VTcF6 (R-3) was studied in r2SCAN+U+rVV10, where its ΔE_f equals -2.71 eV/atom. Na3FeAgH6 (R-3m) was studied in r2SCAN, where its ΔE_f equals -0.12 eV/atom. Within PBE, UIr2Zn3 (P6/mmm) is found to have a ΔE_f of -0.26 eV/atom. YAg2BiSe4 (P3m1) was studied in r2SCAN+rVV10, where its ΔE_f equals -0.84 eV/atom. Hg7F13 (P4/mmm) was studied in r2SCAN, where its ΔE_f equals -1.47 eV/atom. BiCo3O6 (Cmcm) (no spin) was studied in r2SCAN+rVV10, where its ΔE_f equals -1.31 eV/atom. LiAsTeS (Pmc21) was studied in r2SCAN+D4, where its ΔE_f equals -0.57 eV/atom. LiBaInAs2 (I-4m2) was studied in HSEsol, where its ΔE_f equals -0.93 eV/atom.